First-principles data

Ni2CuAl in P4/mmm, No. 123 by GGA-PBEsol => K0 187 GPa
Rh3Cd2Sb in P-3m1, No. 164 by vdW-DF-cx => density of states N(E) averaged over approximately EF ± 0.2 eV 0.673 states/eV per atom
Sn2HfS3Se3 in P3m1, No. 156 by LDA => orientationally averaged effective hole mass (harmonic average) 0.292 m₀
Cs2K2ZnBi2 in R-3m, No. 166 by LDA => maximum zone-centre vibrational frequency of the computational cell 263.2 cm-1
CoNiCu10 in C2/m by EAM (force field) => polycrystalline transverse sound velocity 2.476 km s⁻¹, θD from the mean sound velocity 363.7 K
RbMg4Sb3 in P4/mmm, No. 123 by PET-OMat-S (machine-learned potential) => arithmetic mean of the Voigt and Reuss shear moduli 10.03 GPa, polycrystalline Young's modulus (Hill) 25.77 GPa, elastic modulus C11 54.92 GPa, elastic modulus C12 10.27 GPa, elastic modulus C13 7.53 GPa, elastic modulus C33 28.14 GPa
BaPtZn2Ge in I4mm, No. 107 by PET-OMat-S (machine-learned potential) => elastic modulus C44 26.38 GPa, Poisson's ratio (Hill) 0.334, polycrystalline P-wave velocity 3.354 km s⁻¹, polycrystalline transverse sound velocity 1.676 km s⁻¹, θD from the mean sound velocity 199.8 K
Sr2BiSbO6 in R-3, No. 148 by SevenNet-0 (machine-learned potential) => softest optical mode frequency at q = 0 (negative if unstable) 78.41 cm-1
FePt2Ni in P4/mmm, No. 123 by HSE => density of states N(E) averaged over approximately EF ± 0.2 eV 0.246 states/eV per atom, spin polarization ratio near the Fermi energy -36.52 %, maximum local spin moment 3.751 μ_B
SnSiO4 in Cmmm, No. 65, +1.5% shear strain between [001] and [010] by HSE => computed band gap 4.10 eV
HfSnS4 in P3m1, No. 156, +1.5% uniaxial strain along [1-100] by r2SCAN+D3(BJ) => mean atomic volume 23.0 Å3/atom
ZrNb2Si2 in P4/mbm by r2SCAN+SOC => density of states N(E) averaged over approximately EF ± 0.2 eV 0.231 states/eV per atom
ScInF6 in Fm-3m by r²SCAN (remark: without LO-TO splitting) => highest Γ-point phonon frequency 645 cm-1
MgHg3SeTe3 in R3m by PET-OMat-S (machine-learned potential) => arithmetic mean of the Voigt and Reuss shear moduli 13.13 GPa, polycrystalline Young's modulus (Hill) 34.98 GPa, elastic modulus C11 57.27 GPa, elastic modulus C12 26.38 GPa, elastic modulus C13 21.66 GPa, elastic modulus C33 58.58 GPa
orthorhombic Ti3Sn by r²SCAN => mean atomic volume 17.8 Å3/atom
Ag5BiF8 in C2/m, No. 12 by r²SCAN => mean atomic volume 16.2 Å3/atom